FeTa6P2 (space group P-62m), shear strain of +1.12% between the [1-100] and [11-20] directions / PET-OMat-S (machine-learned potential) / strain energy 0.543 meV atom⁻¹ / shear stress τ 1.051 GPa